DFT results

Calculations on Ca2Pd6Ge [R-3m] with r²SCAN yield an absorption of a small sphere in water (400 to 700 nm) of 16 μm²/μm³ and an absorption of a small sphere in water (700 to 1350 nm) of 5.4 μm²/μm³. With r2SCAN+SOC, we obtain for CdGeTeO6 [P-31c] a valence spin splitting of 0.00 meV, a valence spin splitting coefficient α of 0.00 eV Å, a conduction spin splitting of 0.00 meV and a conduction spin splitting coefficient α of 0.00 eV Å. With r2SCAN+rVV10, we obtain for Sc₂Te₃ [Fdd2, orthorhombic] a calculated band gap of 0.59 eV. With r2SCAN+SOC, we obtain for Ca2Nb2O7 [Cmc21] a valence spin splitting of 0.00 meV, a conduction spin splitting of 0.00 meV and a conduction spin splitting coefficient α of 0.07 eV Å. Calculations on RuNiTi₂ [P4/mmm, tetragonal] with r²SCAN yield a states at the Fermi level per eV per atom of its element (Ti 3d) of 0.67, a states at the Fermi level per eV per atom of its element (Ni 3d) of 0.37 and a states at the Fermi level per eV per atom of its element (Ru 4d) of 0.19. With r²SCAN, we obtain for Pt₃NbMg₂ [P4/mmm, tetragonal] a states at Fermi level with spin-orbit coupling of 0.41 per eV per atom and a cohesive energy with spin-orbit coupling of 5.00 eV/atom. With r2SCAN+rVV10, we obtain for C18H12N6O4Zn [C2] an electron mass within layers of 8.5 m_e, an electron density of states mass of 7.9 m_e, an effective density of conduction states at 300 K of 5.6e+20 per cm³, a distance to the next conduction band of 0.03 eV, a hole mass of 8.5 m_e and a hole mass within layers of 12 m_e. With r²SCAN, we obtain for Sc₄Mg₃S₈ [C2/m, monoclinic] an elastic constant (C46) of -0.1 GPa. With r²SCAN, we obtain for Nb2P4O15 [P21] a hole mass (at 7° from a) of 21 m_e and a hole mass (along b) of 27 m_e. Calculations on SO2F2 [P41212] with r2SCAN+rVV10 yield a mean electron effective mass of 0.72 m_e. With r²SCAN, we obtain for VMgKO₄ [R-3, rhombohedral] a mean electron effective mass of 13.00 m_e. Calculations on CoLi₃Na₃Cl₈ [R-3m, rhombohedral] with HSE06 yield a calculated least direct gap of 4.52 eV. Calculations on SrHgNiF6 [P-31c] with r2SCAN+U yield an energy above hull of 53 meV/atom, a density of 5.47 g/cm³ and a formation energy with spin-orbit coupling of -2.670 eV/atom. With r²SCAN, we obtain for BaMg2Ga2N4 [Cm] a gap slope with pressure of 48.2 meV/GPa, a calculated gap slope with log volume of -6.19 eV, a calculated least direct gap slope with log volume of -6.19 eV and a hydrostatic bulk modulus of 128 GPa. Calculations on AlHfIr₂ [P4/mmm, tetragonal] with r²SCAN yield an interband ε2 (3 eV) of 15 and an interband ε2 (5 eV) of 11. Calculations on Sr4Ce3PuN8 [R-3m] with r²SCAN yield a magnetisation of 0.17 T. Calculations on PbRh₆U [P4/mmm, tetragonal] with r²SCAN yield a states at the Fermi level of 0.78 per eV per atom. Calculations on Cs2Rb3TlF6 [C2/m] with r²SCAN yield an electron density of states mass of 4.2 m_e, an effective density of conduction states at 300 K of 2.2e+20 per cm³, a distance to the next conduction band of 0.57 eV, a hole mass of 6.3 m_e, a hole density of states mass of 7.3 m_e and an effective density of valence states at 300 K of 4.9e+20 per cm³. Calculations on Sr2MgGa4Al3 [P-4m2] with r²SCAN yield a permittivity at 633 nm (ε1) of 9.1 and a permittivity at 633 nm (ε2) of 26. With r2SCAN+rVV10 shifted to the HSE06 gap, we obtain for TlAlCl4 [Pnma] an onset of direct absorption at 1 per μm of 6.07 eV, a calculated onset above band gap of 0.24 eV, an onset of direct absorption at 10 per μm of 6.29 eV, a direct absorption at 589 nm of 0.00 per μm and an efficiency of an ideal solar cell 0.5 μm thick by direct absorption of 0.0 %. With r²SCAN, we obtain for PuNp₃Na₄S₈ [R-3m, rhombohedral] an electron mass (in the ab plane) of 3.8 m_e. With r2SCAN+rVV10 shifted to the HSE06 gap, we obtain for Ce₂NaKSe₄ [P2/m, monoclinic] a refractive index at 589 nm (perpendicular to the ab plane) of 2.09, a refractive index at 589 nm (along b) of 2.22 and a refractive index at 589 nm (along a) of 2.22. Calculations on ZnLi₄TeO₆ [C2, monoclinic] with r²SCAN yield a mean Bader charge (Li) of 0.90 e, a mean Bader charge (Zn) of 1.34 e, a mean Bader charge (Te) of 3.38 e and a mean Bader charge (O) of -1.39 e. Calculations on ScSrAs [P4/nmm, tetragonal] with r2SCAN+rVV10 yield a mean Bader charge (Sr) of 1.12 e, a mean Bader charge (Sc) of 1.18 e and a mean Bader charge (As) of -2.30 e. With r2SCAN+rVV10, we obtain for C₆H₁₄N₈O₂ [C2/c, monoclinic] an elastic constant (C46) of -5.0 GPa. With r2SCAN+U, we obtain for CoGa2TeO6 [C2/c] an electron density of states mass of 3.2 m_e, an effective density of conduction states at 300 K of 1.5e+20 per cm³, a distance to the next conduction band of its spin of 0.03 eV, a hole mass of 7.2 m_e, a hole density of states mass of 8.0 m_e and an effective density of valence states at 300 K of 5.7e+20 per cm³. Calculations on RhTi [Cmcm, orthorhombic] with r²SCAN yield a nearest neighbours (Ti–Rh) of 2.51 Å. Calculations on V₂Ba₃O₇ [I4/mmm, tetragonal] with r2SCAN+U yield a net magnetic moment of 0.00 μB/atom. Calculations on Li3BiMnO6 [C2] with r2SCAN+U shifted to the HSE06 gap yield a refractive index at 589 nm (nearly perpendicular to the ab plane) of 2.07, a refractive index at 589 nm (along b) of 2.30 and a refractive index at 589 nm (at 7° from a) of 2.32. Calculations on Zn₁₆AgCa₂ [R3m, rhombohedral] with r²SCAN yield an interband ε2 (0.5 eV) of 156, an interband ε2 (0.75 eV) of 75, an interband ε2 (1 eV) of 44, an interband ε2 (1.25 eV) of 30, an interband ε2 (1.5 eV) of 27 and an interband ε2 (2 eV) of 24. With r2SCAN+U+rVV10, we obtain for Cs2TlMnBr6 [Fm-3m] an electrons per atom (filled shells, Cs 5p) of 6.0, a band centre from the Fermi level (filled shells, Cs 5p) of -7.72 eV, an electrons per atom (filled shells, Tl 6s) of 1.6, a band centre from the Fermi level (filled shells, Tl 6s) of -4.60 eV, an electrons per atom (filled shells, Tl 6p) of 1.2 and an electrons per atom (filled shells, Mn 3d) of 5.2. Calculations on CaNi₂O₅ [Pmmn, orthorhombic] with r2SCAN+U yield a quadrupole coupling size (Ni) of 3.78 MHz and a highest NQR line (Ni) of 1.90 MHz.